First-principles data

At the r²SCAN level, Si₅CGe₄ [I4̄m2] shows a cell length a of 3.747 angstrom, a lattice parameter c of 26.69 angstrom, a ρ_calc of 3.927 g/cm³, an average nearest-neighbour interatomic distance of 2.280 angstrom, a shortest Si–neighbor distance in the first coordination shell of 2.111 angstrom and a largest Si–ligand distance in the first coordination shell of 2.356 angstrom.
According to r²SCAN, Pt₆CdAg₃ [Pm] (+1.5% biaxial strain parallel to (010)) has a cell length a of 4.904 angstrom, a b-axis lattice constant of 2.777 angstrom, a lattice parameter c of 12.07 angstrom, a ρ_calc of 16.37 g/cm³, an average nearest-neighbour interatomic distance of 2.777 angstrom and a shortest Cd–neighbor distance in the first coordination shell of 2.777 angstrom.
According to r²SCAN, Sr₃PbS [Pm3̄m] has a cell length a of 5.670 angstrom, a ρ_calc of 4.575 g/cm³, an average nearest-neighbour interatomic distance of 3.070 angstrom and an average distance d_avg from S to the 6 nearest atoms of 2.835 angstrom.
According to r²SCAN, WPd₃ [I4/mmm] (P = 5 GPa) has a cell length a of 3.824 angstrom, a lattice parameter c of 7.926 angstrom, a ρ_calc of 14.42 g/cm³ and an average nearest-neighbour interatomic distance of 2.704 angstrom.